Relaxed structures from a DFT study of these cases:
- a 2-atom Nb cluster on Ti(0001)
- a single Nb adatom on Ti(0001)
- a 3-atom Nb cluster on Ti(0001)
- a 4-atom Nb cluster on Ti(0001)
- a 5-atom Nb cluster on Ti(0001)
- a 6-atom Nb cluster on Ti(0001)

They can include metastable forms and reference structures, such as a clean host or a free molecule. Learned potentials proposed many of the starting structures, and made any amorphous part.

A slab (Nb4Ti64, net moment 12.6 μB), relaxed in PBEsol with the first 32 atoms held:
68
Lattice="11.6044 0 0 5.8022 10.0497 0 0 0 25.1666" pbc="T T F"
Ti 0 0 1.982
Ti 2.901 0 1.982
Ti 5.802 0 1.982
Ti 8.703 0 1.982
Ti 1.45 2.512 1.982
Ti 4.352 2.512 1.982
Ti 7.253 2.512 1.982
Ti 10.154 2.512 1.982
Ti 2.901 5.025 1.982
Ti 5.802 5.025 1.982
Ti 8.703 5.025 1.982
Ti 11.604 5.025 1.982
Ti 4.352 7.537 1.982
Ti 7.253 7.537 1.982
Ti 10.154 7.537 1.982
Ti 13.055 7.537 1.982
Ti 2.901 1.675 4.273
Ti 5.802 1.675 4.273
Ti 8.703 1.675 4.273
Ti 11.604 1.675 4.273
Ti 4.352 4.187 4.273
Ti 7.253 4.187 4.273
Ti 10.154 4.187 4.273
Ti 13.055 4.187 4.273
Ti 5.802 6.7 4.273
Ti 8.703 6.7 4.273
Ti 11.604 6.7 4.273
Ti 14.506 6.7 4.273
Ti 7.253 9.212 4.273
Ti 10.154 9.212 4.273
Ti 13.055 9.212 4.273
Ti 15.956 9.212 4.273
Ti 10.103 2.458 6.519
Ti 13.034 2.588 6.518
Ti 5.879 10.033 6.519
Ti 8.627 0.092 6.629
Ti 4.478 2.571 6.6
Ti 11.723 5.05 6.628
Ti 8.593 5.107 6.599
Ti 4.339 7.402 6.6
Ti 8.667 9.939 6.627
Ti 5.735 0.005 6.747
Ti 7.325 2.54 6.725
Ti 2.89 4.954 6.725
Ti 5.804 5.026 6.685
Ti 10.189 7.478 6.746
Ti 7.199 7.588 6.725
Ti 13.093 7.597 6.746
Ti 2.972 1.677 8.58
Ti 10.119 4.249 8.58
Ti 15.923 9.152 8.582
Ti 11.605 1.676 8.671
Ti 5.833 1.693 8.873
Ti 4.36 4.153 8.89
Ti 7.281 4.212 8.89
Ti 11.639 6.601 8.906
Ti 5.77 6.712 8.89
Ti 8.677 6.719 8.873
Ti 14.504 6.668 8.873
Ti 10.053 9.234 8.906
Ti 13.125 9.29 8.905
Ti 8.87 1.704 8.986
Ti 12.997 4.032 8.984
Ti 7.148 9.344 8.985
Nb 10.675 0.141 10.744
Nb 1.799 1.64 10.743
Nb 10.741 3.255 10.742
Nb 11.606 1.679 12.383

A slab (Nb4Ti64, net moment 9.5 μB), relaxed in r2SCAN+rVV10 with the first 32 atoms held:
68
Lattice="11.712 0 0 5.856 10.1429 0 0 0 25.4" pbc="T T F"
Ti 0 0 2
Ti 2.928 0 2
Ti 5.856 0 2
Ti 8.784 0 2
Ti 1.464 2.535 2
Ti 4.392 2.535 2
Ti 7.32 2.535 2
Ti 10.248 2.535 2
Ti 2.928 5.072 2
Ti 5.856 5.072 2
Ti 8.784 5.072 2
Ti 11.712 5.072 2
Ti 4.392 7.607 2
Ti 7.32 7.607 2
Ti 10.248 7.607 2
Ti 13.176 7.607 2
Ti 2.928 1.691 4.313
Ti 5.856 1.691 4.313
Ti 8.784 1.691 4.313
Ti 11.712 1.691 4.313
Ti 4.392 4.226 4.313
Ti 7.32 4.226 4.313
Ti 10.248 4.226 4.313
Ti 13.176 4.226 4.313
Ti 5.856 6.762 4.313
Ti 8.784 6.762 4.313
Ti 11.712 6.762 4.313
Ti 14.64 6.762 4.313
Ti 7.32 9.297 4.313
Ti 10.248 9.297 4.313
Ti 13.176 9.297 4.313
Ti 16.104 9.297 4.313
Ti 4.434 7.614 6.607
Ti 5.871 10.103 6.607
Ti 8.765 0.01 6.662
Ti 1.573 2.587 6.684
Ti 10.174 2.569 6.667
Ti 2.938 4.951 6.684
Ti 13.11 7.654 6.667
Ti 2.881 0.002 6.83
Ti 7.337 2.52 6.824
Ti 5.831 5.111 6.83
Ti 8.803 5.109 6.822
Ti 7.284 7.627 6.832
Ti 10.225 7.573 6.823
Ti 11.735 10.135 6.824
Ti 4.48 2.485 6.86
Ti 11.786 5.028 6.851
Ti 11.786 1.734 8.607
Ti 14.639 6.675 8.607
Ti 16.135 9.28 8.864
Ti 8.93 1.55 9.043
Ti 2.922 1.703 9.042
Ti 4.379 4.225 9.042
Ti 7.342 4.222 8.991
Ti 10.285 4.162 9.031
Ti 11.786 6.762 9.031
Ti 13.37 9.24 9.043
Ti 10.262 9.281 8.991
Ti 5.973 1.623 9.107
Ti 13.21 4.206 9.111
Ti 8.696 6.813 9.089
Ti 5.721 6.854 9.115
Ti 7.172 9.369 9.114
Nb 11.294 0.996 10.885
Nb 15.032 7.471 10.884
Nb 5.631 8.582 11.305
Nb 14.891 9.998 11.301

A slab (Nb4Ti64, net moment 9.9 μB), relaxed in RPBE with the first 32 atoms held:
68
Lattice="11.8676 0 0 5.9338 10.2777 0 0 0 25.7376" pbc="T T F"
Ti 0 0 2.027
Ti 2.967 0 2.027
Ti 5.934 0 2.027
Ti 8.9 0 2.027
Ti 1.483 2.569 2.027
Ti 4.451 2.569 2.027
Ti 7.418 2.569 2.027
Ti 10.384 2.569 2.027
Ti 2.967 5.139 2.027
Ti 5.934 5.139 2.027
Ti 8.9 5.139 2.027
Ti 11.867 5.139 2.027
Ti 4.451 7.708 2.027
Ti 7.418 7.708 2.027
Ti 10.384 7.708 2.027
Ti 13.351 7.708 2.027
Ti 2.967 1.713 4.37
Ti 5.934 1.713 4.37
Ti 8.9 1.713 4.37
Ti 11.867 1.713 4.37
Ti 4.451 4.282 4.37
Ti 7.418 4.282 4.37
Ti 10.384 4.282 4.37
Ti 13.351 4.282 4.37
Ti 5.934 6.852 4.37
Ti 8.9 6.852 4.37
Ti 11.867 6.852 4.37
Ti 14.835 6.852 4.37
Ti 7.418 9.421 4.37
Ti 10.384 9.421 4.37
Ti 13.351 9.421 4.37
Ti 16.318 9.421 4.37
Ti 8.872 0.017 6.724
Ti 1.608 2.615 6.73
Ti 10.295 2.604 6.737
Ti 2.989 5.008 6.73
Ti 4.485 7.723 6.675
Ti 13.277 7.768 6.737
Ti 5.938 10.24 6.674
Ti 2.904 0.009 6.891
Ti 5.964 0.002 6.878
Ti 4.549 2.513 6.887
Ti 7.431 2.543 6.877
Ti 11.948 5.092 6.902
Ti 5.895 5.19 6.891
Ti 8.916 5.187 6.879
Ti 7.376 7.732 6.887
Ti 10.351 7.671 6.879
Ti 11.95 1.787 8.701
Ti 14.812 6.743 8.701
Ti 7.432 4.283 9.042
Ti 10.391 9.408 9.042
Ti 16.341 9.408 8.969
Ti 9.053 1.576 9.132
Ti 2.985 1.744 9.086
Ti 10.409 4.232 9.08
Ti 4.432 4.252 9.087
Ti 13.389 4.26 9.143
Ti 8.805 6.907 9.137
Ti 11.923 6.855 9.08
Ti 13.546 9.358 9.132
Ti 6.029 1.658 9.151
Ti 5.795 6.957 9.197
Ti 7.257 9.489 9.197
Nb 11.441 0.991 11.016
Nb 15.246 7.583 11.016
Nb 5.7 8.7 11.426
Nb 15.093 10.129 11.421

A slab (Nb4Ti64, net moment 10.8 μB), relaxed in r2SCAN+rVV10 with the first 32 atoms held:
68
Lattice="11.712 0 0 5.856 10.1429 0 0 0 25.4" pbc="T T F"
Ti 0 0 2
Ti 2.928 0 2
Ti 5.856 0 2
Ti 8.784 0 2
Ti 1.464 2.535 2
Ti 4.392 2.535 2
Ti 7.32 2.535 2
Ti 10.248 2.535 2
Ti 2.928 5.072 2
Ti 5.856 5.072 2
Ti 8.784 5.072 2
Ti 11.712 5.072 2
Ti 4.392 7.607 2
Ti 7.32 7.607 2
Ti 10.248 7.607 2
Ti 13.176 7.607 2
Ti 2.928 1.691 4.313
Ti 5.856 1.691 4.313
Ti 8.784 1.691 4.313
Ti 11.712 1.691 4.313
Ti 4.392 4.226 4.313
Ti 7.32 4.226 4.313
Ti 10.248 4.226 4.313
Ti 13.176 4.226 4.313
Ti 5.856 6.762 4.313
Ti 8.784 6.762 4.313
Ti 11.712 6.762 4.313
Ti 14.64 6.762 4.313
Ti 7.32 9.297 4.313
Ti 10.248 9.297 4.313
Ti 13.176 9.297 4.313
Ti 16.104 9.297 4.313
Ti 10.195 2.468 6.618
Ti 13.143 2.615 6.617
Ti 5.94 10.131 6.618
Ti 8.722 0.074 6.728
Ti 4.488 2.574 6.713
Ti 8.703 5.136 6.713
Ti 11.807 5.089 6.726
Ti 4.378 7.505 6.713
Ti 8.752 10.052 6.726
Ti 5.81 0.001 6.83
Ti 7.375 2.553 6.842
Ti 2.916 5.015 6.842
Ti 5.856 5.071 6.84
Ti 7.279 7.645 6.843
Ti 10.271 7.567 6.83
Ti 13.2 7.647 6.83
Ti 2.931 1.709 8.704
Ti 10.23 4.22 8.704
Ti 16.118 9.284 8.706
Ti 11.712 1.69 8.795
Ti 5.879 1.69 9.024
Ti 11.722 6.68 9.049
Ti 14.628 6.743 9.023
Ti 8.775 6.782 9.024
Ti 10.172 9.331 9.05
Ti 13.242 9.347 9.05
Ti 8.952 1.716 9.115
Ti 13.115 4.068 9.114
Ti 4.371 4.182 9.06
Ti 7.369 4.23 9.059
Ti 5.829 6.802 9.06
Ti 7.214 9.43 9.115
Nb 10.771 0.107 10.885
Nb 1.843 1.667 10.884
Nb 10.81 3.298 10.885
Nb 11.712 1.691 12.496

A slab (Nb4Ti64, net moment 10.9 μB), relaxed in RPBE with the first 32 atoms held:
68
Lattice="11.8676 0 0 5.9338 10.2777 0 0 0 25.7376" pbc="T T F"
Ti 0 0 2.027
Ti 2.967 0 2.027
Ti 5.934 0 2.027
Ti 8.9 0 2.027
Ti 1.483 2.569 2.027
Ti 4.451 2.569 2.027
Ti 7.418 2.569 2.027
Ti 10.384 2.569 2.027
Ti 2.967 5.139 2.027
Ti 5.934 5.139 2.027
Ti 8.9 5.139 2.027
Ti 11.867 5.139 2.027
Ti 4.451 7.708 2.027
Ti 7.418 7.708 2.027
Ti 10.384 7.708 2.027
Ti 13.351 7.708 2.027
Ti 2.967 1.713 4.37
Ti 5.934 1.713 4.37
Ti 8.9 1.713 4.37
Ti 11.867 1.713 4.37
Ti 4.451 4.282 4.37
Ti 7.418 4.282 4.37
Ti 10.384 4.282 4.37
Ti 13.351 4.282 4.37
Ti 5.934 6.852 4.37
Ti 8.9 6.852 4.37
Ti 11.867 6.852 4.37
Ti 14.835 6.852 4.37
Ti 7.418 9.421 4.37
Ti 10.384 9.421 4.37
Ti 13.351 9.421 4.37
Ti 16.318 9.421 4.37
Ti 10.333 2.513 6.686
Ti 13.326 2.641 6.685
Ti 6.008 10.262 6.686
Ti 8.834 0.081 6.79
Ti 4.561 2.62 6.776
Ti 8.801 5.21 6.776
Ti 11.972 5.157 6.791
Ti 4.439 7.587 6.775
Ti 8.864 10.179 6.792
Ti 5.878 0.001 6.888
Ti 7.477 2.586 6.902
Ti 2.951 5.076 6.901
Ti 5.934 5.139 6.881
Ti 10.411 7.66 6.89
Ti 7.372 7.753 6.901
Ti 13.38 7.756 6.887
Ti 2.998 1.725 8.803
Ti 10.359 4.304 8.803
Ti 16.31 9.389 8.802
Ti 11.867 1.713 8.9
Ti 5.956 1.714 9.082
Ti 4.446 4.244 9.107
Ti 7.453 4.298 9.107
Ti 11.892 6.77 9.103
Ti 14.824 6.831 9.078
Ti 5.902 6.875 9.107
Ti 8.887 6.871 9.081
Ti 10.301 9.443 9.104
Ti 13.409 9.481 9.102
Ti 9.086 1.734 9.201
Ti 13.276 4.11 9.201
Ti 7.304 9.572 9.2
Nb 10.935 0.148 11.026
Nb 1.821 1.686 11.025
Nb 10.974 3.301 11.025
Nb 11.867 1.714 12.697

A slab (Nb5Ti64, net moment 11.1 μB), relaxed in PBEsol with the first 32 atoms held:
69
Lattice="11.6044 0 0 5.8022 10.0497 0 0 0 25.1666" pbc="T T F"
Ti 0 0 1.982
Ti 2.901 0 1.982
Ti 5.802 0 1.982
Ti 8.703 0 1.982
Ti 1.45 2.512 1.982
Ti 4.352 2.512 1.982
Ti 7.253 2.512 1.982
Ti 10.154 2.512 1.982
Ti 2.901 5.025 1.982
Ti 5.802 5.025 1.982
Ti 8.703 5.025 1.982
Ti 11.604 5.025 1.982
Ti 4.352 7.537 1.982
Ti 7.253 7.537 1.982
Ti 10.154 7.537 1.982
Ti 13.055 7.537 1.982
Ti 2.901 1.675 4.273
Ti 5.802 1.675 4.273
Ti 8.703 1.675 4.273
Ti 11.604 1.675 4.273
Ti 4.352 4.187 4.273
Ti 7.253 4.187 4.273
Ti 10.154 4.187 4.273
Ti 13.055 4.187 4.273
Ti 5.802 6.7 4.273
Ti 8.703 6.7 4.273
Ti 11.604 6.7 4.273
Ti 14.506 6.7 4.273
Ti 7.253 9.212 4.273
Ti 10.154 9.212 4.273
Ti 13.055 9.212 4.273
Ti 15.956 9.212 4.273
Ti 11.605 0.117 6.497
Ti 4.442 7.491 6.544
Ti 7.164 7.492 6.544
Ti 8.813 10.013 6.502
Ti 14.397 10.013 6.502
Ti 4.439 2.574 6.632
Ti 7.165 2.576 6.632
Ti 10.256 2.505 6.669
Ti 12.954 2.506 6.669
Ti 2.878 4.882 6.68
Ti 8.728 4.881 6.68
Ti 10.187 7.601 6.663
Ti 13.023 7.601 6.663
Ti 5.804 0.026 6.812
Ti 5.804 5.136 6.778
Ti 11.605 5.121 6.772
Ti 2.912 1.686 8.623
Ti 8.693 1.687 8.622
Ti 8.682 6.684 8.647
Ti 14.529 6.685 8.648
Ti 7.268 9.26 8.596
Ti 15.942 9.259 8.595
Ti 10.205 4.117 8.928
Ti 13.006 4.117 8.928
Ti 4.379 4.208 8.914
Ti 7.229 4.208 8.915
Ti 5.803 1.726 8.952
Ti 11.606 6.81 8.954
Ti 9.999 9.229 9.014
Ti 13.212 9.23 9.014
Ti 11.605 1.513 9.178
Ti 5.803 6.941 9.207
Nb 2.319 0.509 10.797
Nb 9.288 0.51 10.796
Nb 8.151 7.905 10.794
Nb 15.059 7.906 10.795
Nb 5.803 9.203 11.001

A slab (Nb5Ti64, net moment 11.5 μB), relaxed in PBEsol with the first 32 atoms held:
69
Lattice="11.6044 0 0 5.8022 10.0497 0 0 0 25.1666" pbc="T T F"
Ti 0 0 1.982
Ti 2.901 0 1.982
Ti 5.802 0 1.982
Ti 8.703 0 1.982
Ti 1.45 2.512 1.982
Ti 4.352 2.512 1.982
Ti 7.253 2.512 1.982
Ti 10.154 2.512 1.982
Ti 2.901 5.025 1.982
Ti 5.802 5.025 1.982
Ti 8.703 5.025 1.982
Ti 11.604 5.025 1.982
Ti 4.352 7.537 1.982
Ti 7.253 7.537 1.982
Ti 10.154 7.537 1.982
Ti 13.055 7.537 1.982
Ti 2.901 1.675 4.273
Ti 5.802 1.675 4.273
Ti 8.703 1.675 4.273
Ti 11.604 1.675 4.273
Ti 4.352 4.187 4.273
Ti 7.253 4.187 4.273
Ti 10.154 4.187 4.273
Ti 13.055 4.187 4.273
Ti 5.802 6.7 4.273
Ti 8.703 6.7 4.273
Ti 11.604 6.7 4.273
Ti 14.506 6.7 4.273
Ti 7.253 9.212 4.273
Ti 10.154 9.212 4.273
Ti 13.055 9.212 4.273
Ti 15.956 9.212 4.273
Ti 4.367 2.431 6.544
Ti 7.185 2.58 6.537
Ti 5.812 5.077 6.524
Ti 10.241 2.555 6.609
Ti 8.66 4.919 6.567
Ti 14.4 5.063 6.608
Ti 15.934 7.52 6.605
Ti 7.192 7.648 6.554
Ti 10.249 7.574 6.597
Ti 14.483 9.943 6.637
Ti 5.87 0 6.679
Ti 13.021 7.526 6.69
Ti 8.703 10.014 6.723
Ti 11.594 0.041 6.815
Ti 1.51 2.534 6.753
Ti 11.494 5.033 6.769
Ti 8.726 1.664 8.588
Ti 8.709 6.708 8.555
Ti 4.257 4.16 8.671
Ti 5.912 1.653 8.816
Ti 5.904 6.732 8.775
Ti 14.586 6.701 8.827
Ti 3.012 1.67 8.854
Ti 11.54 1.8 8.916
Ti 13.037 4.223 8.932
Ti 11.562 6.709 8.906
Ti 15.945 9.145 8.909
Ti 10.181 9.184 8.88
Ti 13.09 9.171 8.944
Ti 6.98 4.184 9.011
Ti 9.888 4.183 8.994
Ti 7.311 9.145 8.957
Nb 8.018 5.945 10.73
Nb 8.085 2.547 10.766
Nb 5.014 5.569 10.826
Nb 5.065 2.818 10.859
Nb 6.782 4.245 12.084

A slab (Nb5Ti64, net moment 11.5 μB), relaxed in PBEsol with the first 32 atoms held:
69
Lattice="11.6044 0 0 5.8022 10.0497 0 0 0 25.1666" pbc="T T F"
Ti 0 0 1.982
Ti 2.901 0 1.982
Ti 5.802 0 1.982
Ti 8.703 0 1.982
Ti 1.45 2.512 1.982
Ti 4.352 2.512 1.982
Ti 7.253 2.512 1.982
Ti 10.154 2.512 1.982
Ti 2.901 5.025 1.982
Ti 5.802 5.025 1.982
Ti 8.703 5.025 1.982
Ti 11.604 5.025 1.982
Ti 4.352 7.537 1.982
Ti 7.253 7.537 1.982
Ti 10.154 7.537 1.982
Ti 13.055 7.537 1.982
Ti 2.901 1.675 4.273
Ti 5.802 1.675 4.273
Ti 8.703 1.675 4.273
Ti 11.604 1.675 4.273
Ti 4.352 4.187 4.273
Ti 7.253 4.187 4.273
Ti 10.154 4.187 4.273
Ti 13.055 4.187 4.273
Ti 5.802 6.7 4.273
Ti 8.703 6.7 4.273
Ti 11.604 6.7 4.273
Ti 14.506 6.7 4.273
Ti 7.253 9.212 4.273
Ti 10.154 9.212 4.273
Ti 13.055 9.212 4.273
Ti 15.956 9.212 4.273
Ti 5.812 0.079 6.533
Ti 4.342 2.51 6.55
Ti 7.184 2.463 6.537
Ti 5.746 5.133 6.537
Ti 8.575 10.034 6.532
Ti 1.456 2.517 6.644
Ti 2.894 5.003 6.649
Ti 8.858 5.033 6.568
Ti 10.216 7.386 6.568
Ti 14.497 10.046 6.625
Ti 10.119 2.525 6.712
Ti 11.705 4.966 6.737
Ti 13.005 7.549 6.72
Ti 7.334 7.485 6.771
Ti 15.959 7.581 6.783
Ti 17.37 10.004 6.788
Ti 7.332 4.287 8.487
Ti 10.107 9.087 8.475
Ti 3.003 1.536 8.8
Ti 4.521 4.157 8.808
Ti 8.597 1.744 8.879
Ti 11.658 1.696 8.874
Ti 13.23 4.076 8.899
Ti 10.184 4.2 8.914
Ti 5.843 6.634 8.924
Ti 14.502 6.631 8.879
Ti 8.767 6.656 8.928
Ti 11.596 6.654 8.928
Ti 7.336 9.195 8.929
Ti 12.933 9.25 8.883
Ti 15.774 9.303 8.937
Ti 5.811 1.661 9.003
Nb 6.81 3.548 10.671
Nb 10.473 9.905 10.676
Nb 3.889 2.746 10.877
Nb 7.55 0.618 10.951
Nb 5.698 1.754 12.139

A slab (Nb5Ti64, net moment 13 μB), relaxed in r2SCAN+rVV10 with the first 32 atoms held:
69
Lattice="11.712 0 0 5.856 10.1429 0 0 0 25.4" pbc="T T F"
Ti 0 0 2
Ti 2.928 0 2
Ti 5.856 0 2
Ti 8.784 0 2
Ti 1.464 2.535 2
Ti 4.392 2.535 2
Ti 7.32 2.535 2
Ti 10.248 2.535 2
Ti 2.928 5.072 2
Ti 5.856 5.072 2
Ti 8.784 5.072 2
Ti 11.712 5.072 2
Ti 4.392 7.607 2
Ti 7.32 7.607 2
Ti 10.248 7.607 2
Ti 13.176 7.607 2
Ti 2.928 1.691 4.313
Ti 5.856 1.691 4.313
Ti 8.784 1.691 4.313
Ti 11.712 1.691 4.313
Ti 4.392 4.226 4.313
Ti 7.32 4.226 4.313
Ti 10.248 4.226 4.313
Ti 13.176 4.226 4.313
Ti 5.856 6.762 4.313
Ti 8.784 6.762 4.313
Ti 11.712 6.762 4.313
Ti 14.64 6.762 4.313
Ti 7.32 9.297 4.313
Ti 10.248 9.297 4.313
Ti 13.176 9.297 4.313
Ti 16.104 9.297 4.313
Ti 11.712 0.107 6.616
Ti 4.478 7.57 6.626
Ti 7.234 7.57 6.627
Ti 8.885 10.091 6.601
Ti 14.539 10.092 6.601
Ti 10.342 2.519 6.777
Ti 13.081 2.52 6.777
Ti 4.463 2.599 6.764
Ti 7.249 2.599 6.764
Ti 2.903 4.952 6.765
Ti 8.809 4.951 6.765
Ti 10.287 7.663 6.755
Ti 13.137 7.663 6.755
Ti 5.856 0.038 6.904
Ti 11.712 5.138 6.862
Ti 5.856 5.169 6.877
Ti 8.733 6.791 8.743
Ti 14.692 6.791 8.742
Ti 7.338 9.35 8.727
Ti 16.086 9.35 8.727
Ti 2.919 1.653 8.755
Ti 8.793 1.653 8.755
Ti 5.856 1.73 9.121
Ti 10.266 4.166 9.059
Ti 13.158 4.167 9.059
Ti 4.398 4.292 9.063
Ti 7.314 4.292 9.063
Ti 11.712 6.847 9.09
Ti 10.107 9.328 9.125
Ti 13.317 9.328 9.125
Ti 5.856 7.027 9.302
Ti 11.712 1.504 9.375
Nb 8.227 7.968 10.929
Nb 15.197 7.967 10.928
Nb 2.359 0.482 10.967
Nb 9.352 0.481 10.967
Nb 5.856 9.282 11.155

A slab (Nb5Ti64, net moment 13.6 μB), relaxed in RPBE with the first 32 atoms held:
69
Lattice="11.8676 0 0 5.9338 10.2777 0 0 0 25.7376" pbc="T T F"
Ti 0 0 2.027
Ti 2.967 0 2.027
Ti 5.934 0 2.027
Ti 8.9 0 2.027
Ti 1.483 2.569 2.027
Ti 4.451 2.569 2.027
Ti 7.418 2.569 2.027
Ti 10.384 2.569 2.027
Ti 2.967 5.139 2.027
Ti 5.934 5.139 2.027
Ti 8.9 5.139 2.027
Ti 11.867 5.139 2.027
Ti 4.451 7.708 2.027
Ti 7.418 7.708 2.027
Ti 10.384 7.708 2.027
Ti 13.351 7.708 2.027
Ti 2.967 1.713 4.37
Ti 5.934 1.713 4.37
Ti 8.9 1.713 4.37
Ti 11.867 1.713 4.37
Ti 4.451 4.282 4.37
Ti 7.418 4.282 4.37
Ti 10.384 4.282 4.37
Ti 13.351 4.282 4.37
Ti 5.934 6.852 4.37
Ti 8.9 6.852 4.37
Ti 11.867 6.852 4.37
Ti 14.835 6.852 4.37
Ti 7.418 9.421 4.37
Ti 10.384 9.421 4.37
Ti 13.351 9.421 4.37
Ti 16.318 9.421 4.37
Ti 11.868 0.101 6.678
Ti 4.534 7.67 6.702
Ti 7.334 7.67 6.701
Ti 8.998 10.233 6.678
Ti 14.738 10.233 6.677
Ti 4.531 2.618 6.813
Ti 7.336 2.619 6.814
Ti 10.478 2.556 6.843
Ti 13.257 2.556 6.843
Ti 2.95 5.005 6.832
Ti 8.918 5.005 6.832
Ti 10.417 7.764 6.825
Ti 13.318 7.764 6.825
Ti 5.934 5.235 6.942
Ti 11.868 5.218 6.92
Ti 5.934 0.014 6.982
Ti 7.428 9.461 8.845
Ti 16.306 9.461 8.845
Ti 2.971 1.689 8.858
Ti 8.896 1.689 8.858
Ti 8.866 6.851 8.853
Ti 14.868 6.851 8.854
Ti 10.428 4.223 9.115
Ti 13.307 4.222 9.114
Ti 4.468 4.301 9.112
Ti 7.4 4.301 9.113
Ti 5.934 1.752 9.165
Ti 11.868 6.944 9.151
Ti 10.219 9.428 9.236
Ti 13.517 9.427 9.236
Ti 11.868 1.523 9.43
Ti 5.934 7.098 9.439
Nb 2.378 0.467 11.092
Nb 9.489 0.467 11.092
Nb 8.329 8.08 11.073
Nb 15.407 8.081 11.074
Nb 5.934 9.392 11.284

A slab (Nb5Ti64, net moment 12.7 μB), relaxed in r2SCAN+rVV10 with the first 32 atoms held:
69
Lattice="11.712 0 0 5.856 10.1429 0 0 0 25.4" pbc="T T F"
Ti 0 0 2
Ti 2.928 0 2
Ti 5.856 0 2
Ti 8.784 0 2
Ti 1.464 2.535 2
Ti 4.392 2.535 2
Ti 7.32 2.535 2
Ti 10.248 2.535 2
Ti 2.928 5.072 2
Ti 5.856 5.072 2
Ti 8.784 5.072 2
Ti 11.712 5.072 2
Ti 4.392 7.607 2
Ti 7.32 7.607 2
Ti 10.248 7.607 2
Ti 13.176 7.607 2
Ti 2.928 1.691 4.313
Ti 5.856 1.691 4.313
Ti 8.784 1.691 4.313
Ti 11.712 1.691 4.313
Ti 4.392 4.226 4.313
Ti 7.32 4.226 4.313
Ti 10.248 4.226 4.313
Ti 13.176 4.226 4.313
Ti 5.856 6.762 4.313
Ti 8.784 6.762 4.313
Ti 11.712 6.762 4.313
Ti 14.64 6.762 4.313
Ti 7.32 9.297 4.313
Ti 10.248 9.297 4.313
Ti 13.176 9.297 4.313
Ti 16.104 9.297 4.313
Ti 4.397 2.483 6.641
Ti 7.248 2.612 6.623
Ti 5.902 5.111 6.641
Ti 7.277 7.696 6.644
Ti 10.339 2.573 6.704
Ti 8.754 4.955 6.659
Ti 14.591 5.107 6.725
Ti 10.331 7.64 6.716
Ti 16.09 7.602 6.748
Ti 14.634 10.062 6.732
Ti 1.505 2.543 6.848
Ti 8.795 10.111 6.829
Ti 11.764 10.141 6.792
Ti 11.706 0.022 6.867
Ti 11.632 5.081 6.87
Ti 13.162 7.584 6.851
Ti 8.77 1.718 8.677
Ti 8.763 6.723 8.662
Ti 4.369 4.22 8.819
Ti 5.942 1.694 8.928
Ti 5.929 6.733 8.897
Ti 3.033 1.7 9.007
Ti 14.715 6.74 9.013
Ti 10.26 9.285 9.048
Ti 11.647 1.742 9.055
Ti 10.03 4.214 9.108
Ti 13.194 4.247 9.059
Ti 11.656 6.745 9.073
Ti 7.348 9.222 9.076
Ti 13.209 9.306 9.077
Ti 16.107 9.274 9.062
Ti 7.102 4.214 9.184
Nb 8.178 2.454 10.898
Nb 8.154 6.026 10.875
Nb 5.165 2.863 11.056
Nb 5.156 5.565 11.061
Nb 6.974 4.237 12.253

A slab (Nb5Ti64, net moment 12.9 μB), relaxed in RPBE with the first 32 atoms held:
69
Lattice="11.8676 0 0 5.9338 10.2777 0 0 0 25.7376" pbc="T T F"
Ti 0 0 2.027
Ti 2.967 0 2.027
Ti 5.934 0 2.027
Ti 8.9 0 2.027
Ti 1.483 2.569 2.027
Ti 4.451 2.569 2.027
Ti 7.418 2.569 2.027
Ti 10.384 2.569 2.027
Ti 2.967 5.139 2.027
Ti 5.934 5.139 2.027
Ti 8.9 5.139 2.027
Ti 11.867 5.139 2.027
Ti 4.451 7.708 2.027
Ti 7.418 7.708 2.027
Ti 10.384 7.708 2.027
Ti 13.351 7.708 2.027
Ti 2.967 1.713 4.37
Ti 5.934 1.713 4.37
Ti 8.9 1.713 4.37
Ti 11.867 1.713 4.37
Ti 4.451 4.282 4.37
Ti 7.418 4.282 4.37
Ti 10.384 4.282 4.37
Ti 13.351 4.282 4.37
Ti 5.934 6.852 4.37
Ti 8.9 6.852 4.37
Ti 11.867 6.852 4.37
Ti 14.835 6.852 4.37
Ti 7.418 9.421 4.37
Ti 10.384 9.421 4.37
Ti 13.351 9.421 4.37
Ti 16.318 9.421 4.37
Ti 4.457 2.504 6.708
Ti 7.346 2.636 6.696
Ti 8.86 5.028 6.727
Ti 5.953 5.175 6.697
Ti 7.36 7.797 6.709
Ti 5.991 0.004 6.844
Ti 10.463 2.614 6.774
Ti 14.75 5.175 6.776
Ti 16.293 7.691 6.792
Ti 10.469 7.753 6.773
Ti 14.819 10.185 6.794
Ti 11.855 0.023 6.939
Ti 1.528 2.572 6.908
Ti 11.751 5.155 6.928
Ti 13.324 7.69 6.873
Ti 8.905 10.247 6.882
Ti 8.899 1.718 8.798
Ti 8.887 6.833 8.768
Ti 4.376 4.266 8.917
Ti 6.021 1.71 9.034
Ti 6.02 6.848 8.996
Ti 3.074 1.713 9.065
Ti 11.799 1.789 9.109
Ti 13.334 4.31 9.112
Ti 14.904 6.838 9.055
Ti 11.821 6.857 9.117
Ti 7.458 9.342 9.13
Ti 10.409 9.414 9.096
Ti 13.384 9.406 9.13
Ti 16.309 9.367 9.108
Ti 10.119 4.269 9.203
Ti 7.15 4.274 9.268
Nb 8.226 2.554 11.036
Nb 8.19 6.09 11
Nb 5.16 5.655 11.143
Nb 5.179 2.904 11.16
Nb 6.987 4.321 12.382
